Computed values

- SrCaPdSi3 in Fmmm: r2SCAN density of states at the Fermi energy 0.36 per eV per atom
- Ca4Ag3In in R-3m: r2SCAN Fermi-level DOS projected onto Ca 3d orbitals (per eV per Ca atom) 0.39, Fermi-level DOS projected onto Ag 4d orbitals (per eV per Ag atom) 0.028, Fermi-level DOS projected onto In 5s orbitals (per eV per In atom) 0.025, Fermi-level DOS projected onto In 5p orbitals (per eV per In atom) 0.83
- Mg3PdGa in Pm: r2SCAN formation energy per atom -0.33 eV atom⁻¹
- Sr3Mn2ZrO9 in P-3m1: r2SCAN+U manganese 3d occupation number per atom 4.8, band center ε_3d − E_VBM of occupied Mn states -4.09 eV, zirconium 4d occupation number per atom 1.9, band center ε_4d − E_VBM of occupied Zr states -3.49 eV, oxygen 2p occupation number per atom 5.1, band center ε_2p − E_VBM of occupied O states -2.34 eV
- Y8Pd24Al in Pm-3m: r2SCAN real part ε_1 of the complex permittivity for 633 nm light 9.5, imaginary part of the dielectric function at 633 nm 29
- LiV2O5 in Pnma: r2SCAN+U distance to the convex hull 20 meV atom⁻¹, ρ_calc 3.39 g cm⁻³
- Y3Mg3CuAuAl in P-6: r2SCAN average Bader charge of Y 1.54 e, average Bader charge of Mg 1.29 e, average Bader charge of Cu -3.06 e, average Bader charge of Au -2.90 e, average Bader charge of Al -2.56 e
- IrO2F in Cc: r2SCAN N(E_F) with SOC 0.28 per eV per atom, atomisation energy per atom including spin-orbit effects 4.28 eV atom⁻¹
- Sc4PtCu2Ga in R-3m: r2SCAN bulk modulus K 106 GPa
- Li3Sc2AlS6 in C2/m: r2SCAN formation energy per atom -1.80 eV atom⁻¹
- SrIr2In5 in Immm: r2SCAN average Bader charge of Sr 1.43 e, average Bader charge of Ir -1.42 e, average Bader charge of In 0.28 e
- CrAsS in P213: r2SCAN effective density of states in the valence band at 300 K 1.1e+20 cm^-3, energy offset ΔE to the next same-spin valence band 0.05 eV, energy separation between the spin-up and spin-down valence-band maxima 0.01 eV
- Y5Ge2Sb2 in Cmce: r2SCAN+rVV10 ρλ product along the least favorable axis 42.4 ×10⁻¹⁶ Ω m²
- ScNbMn4 in R3m: r2SCAN scandium electric field gradient (V_zz) -1.31 ×10²¹ V/m², electric field gradient asymmetry η at the scandium nucleus 0.00, magnitude of C_Q(Sc) 6.98 MHz, highest pure quadrupole resonance frequency of scandium 1.50 MHz, niobium electric field gradient (V_zz) -2.44 ×10²¹ V/m², electric field gradient asymmetry η at the niobium nucleus 0.00
- Ba3Pt2Sb4 in C2/m, 121Sb Mössbauer spectrum: r2SCAN+rVV10 ⟨δ⟩ relative to InSb 0.15 mm/s
- Ta2RhAu in I4/mmm: r2SCAN small-sphere absorption in water over the 400–700 nm range 15 μm²/μm³, small-sphere absorption in water over the 700–1350 nm range 4.1 μm²/μm³
- BeGeAsP in I2_12_12_1: r2SCAN distance to the convex hull 8 meV atom⁻¹, cohesion energy 3.77 eV atom⁻¹, ρ_calc 4.19 g cm⁻³
- LaPt3In2 in Pnma: r2SCAN lanthanum electric field gradient (V_zz) 6.51 ×10²¹ V/m², electric field gradient asymmetry η at the lanthanum nucleus 0.28, magnitude of C_Q(La) 32.4 MHz, highest pure quadrupole resonance frequency of lanthanum 6.89 MHz
- Cu5Zn2Al2 in C2/m: r2SCAN small-sphere absorption in water over the 400–700 nm range 16 μm²/μm³, small-sphere absorption in water over the 700–1350 nm range 4.1 μm²/μm³
- Ag2UBr6 in R-3: r2SCAN+U shifted to the HSE06 gap refractive index perpendicular to the c axis at 589 nm 2.04, RI at 589 nm (along c) 2.10
- Cs3Li2UBr9 in P-3m1: HSE06 calculated band gap 2.94 eV
- NaGaSiSe4 in Cmcm: r2SCAN+rVV10 sodium electric field gradient (V_zz) -0.68 ×10²¹ V/m², electric field gradient asymmetry η at the sodium nucleus 0.63, magnitude of C_Q(Na) 1.71 MHz, highest pure quadrupole resonance frequency of sodium 0.909 MHz, gallium electric field gradient (V_zz) 1.45 ×10²¹ V/m², electric field gradient asymmetry η at the gallium nucleus 0.19
- TiReSi in P-62m: r2SCAN plasma frequency 2.31 eV, rms electron group velocity at E_F 3.79 ×10⁵ m/s, ρ_0λ product 35.7 ×10⁻¹⁶ Ω m², plasma frequency along the direction where it is lowest 1.74 eV, plasma frequency along the direction where it is highest 3.15 eV, product of bulk resistivity and mean free path (ρ_0λ) along the optimal axis 19.6 ×10⁻¹⁶ Ω m²
- Ni2RhCu5 in C2/m: r2SCAN plasma frequency 3.13 eV, rms electron group velocity at E_F 2.13 ×10⁵ m/s, ρ_0λ product 13.2 ×10⁻¹⁶ Ω m², plasma frequency along the direction where it is lowest 2.67 eV, plasma frequency along the direction where it is highest 3.53 eV, product of bulk resistivity and mean free path (ρ_0λ) along the optimal axis 10.1 ×10⁻¹⁶ Ω m²